Computed values

At the HSE level, SrV2O9P2 (Pnma) shows a magnitude of the largest V magnetic moment within atomic spheres of 1.59 Bohr magnetons. According to HSE, CrKCl2F (P4/mmm) has a magnitude of the largest Cr magnetic moment within atomic spheres of 3.09 Bohr magnetons. At the HSE level, CuSr2O2Cl2 (I4/mmm) shows a magnitude of the largest Cu magnetic moment within atomic spheres of 0.67 Bohr magnetons. As measured, it has an ordered moment of 0.34 μB (for Cu, neutron scattering). At the HSE level, Ru2MgNa3O6 (P-1) shows a magnitude of the largest Ru magnetic moment within atomic spheres of 0.31 Bohr magnetons.